Calculated properties

A surface Ti atom (bonded to 5 N, and to F of the adsorbate; 0.1 Å above the adsorbate-free surface's top heavy atom) beside reacted hexafluoroacetylacetone (enol) (split into C5H2F5O2 (on Ti) and F (on Ti)) on bare TiN(100) surface (adsorbed at an areal density of 0.86/nm²) was studied in RPBE ΔSCF on r2SCAN+rVV10 geometries (remark: its lab check passed, but had no case like this; its calibration, in a metal, may not carry over; other products may be lower), where its Ti 2p3/2 BE (vs. E_F, one-point calibration to experiment) equals 455.54 eV.
A surface Ti atom (bonded to 5 O, and to N of the adsorbate; 1.1 Å below the adsorbate-free surface's top heavy atom) beside the adsorbed product of the step Hf(NMe2)4 → Hf(NMe2)3* + NMe2* on bare rutile TiO2(110) (coverage 0.87 per nm²) was studied in r2SCAN ΔSCF on r2SCAN+rVV10 geometries (remark: its lab check passed, but had no case like this; its calibration, in a metal, may not carry over; the product may have lower forms; less sure, as electrons probably drifted into a level that the hole pulls down; less sure for a transition metal in a compound), where its Ti 2p3/2 binding energy (referenced to the vacuum level of the adsorbate-free surface, calibrated to one measured line) equals 463.70 eV.
Within LAK ΔSCF on r2SCAN geometries, a Ti atom (bonded to 2 O at 1.91 to 2.51 Å and 5 N at 2.11 to 2.40 Å; bonded to the added O; 0.3 Å outside the electrode's outer plane) at interstitial O (2.0 Å into the monoclinic HfO2(010) from the electrode's outer plane) in a stack of monoclinic HfO2(010) between TiN(001) electrodes with 3.7 more O per nm² (remark: atoms' shifts narrowly missed their lab check; one small model of the interface; includes a wider rearrangement of the stack) is found to have a Ti 2p3/2 BE (vs. E_F, calibrated to one measured line) of 456.08 eV and a Ti 2p binding energy shift with respect to the average peak position within the electrode without the defect of 1.24 eV.
Within PBEsol ΔSCF on r2SCAN+rVV10 geometries, a surface Ti atom (bonded to 8 Si, and to Cl of the adsorbate; level with the adsorbate-free surface's top heavy atom; one of 2 alike) beside intact adsorbed SiHCl3 on clean C54 TiSi₂(001) surface (adsorbed at an areal density of 0.64/nm²) (remark: its lab check passed, but had no case like this; the thin slab distorts; the surface is metastable, as it has a lower form; its calibration, in a metal, may not carry over; at best metastable, as a reacted form is lower) is found to have a Ti 2p3/2 BE (vs. E_F, one-point calibration to experiment) of 453.83 eV.